Computed values

r2SCAN run on chalcopyrite cadmium tin phosphide in I-42d, no. 122, antimony replacing tin, 1 in 8 finished: unit-cell parameter a = 5.949 angstrom, unit-cell parameter c = 11.63 angstrom, average distance from the dopant site to its 4 nearest neighbors = 2.597 angstrom, ΔV_atom/V_atom = 0.876 %
PBEsol run on zinc telluride (ZnTe) in I-4m2, no. 119, under +1.5% of biaxial strain in the (001) plane finished: unit-cell parameter a = 4.356 angstrom, unit-cell parameter c = 5.965 angstrom
PBE+D3(BJ) run on S3SeTiZr in P3m1, no. 156, phosphorus replacing sulfur (site 3 of 3), 1 in 12 finished: unit-cell parameter a = 3.534 angstrom, unit-cell parameter c = 11.31 angstrom, average distance from the dopant site to its 3 nearest neighbors = 2.430 angstrom, ΔV_atom/V_atom = -1.092 %
PBE run on Sc3InN4 in Fmmm finished: unit-cell parameter a = 6.428 angstrom, cell length b = 9.161 angstrom, unit-cell parameter c = 12.90 angstrom